We ran r²SCAN on Eu2CuBe3Ge4 [P-4m2] and found that its B_0 is 83 GPa.